DFT results

DFT-r2SCAN gives Bi2 Ca1 Te4 (R-3m) a mass per unit volume of 6.44 g/cm³, a ΔE vs. competing phases of 23 meV per atom and a cohesive energy E_c of 2.97 eV/atom.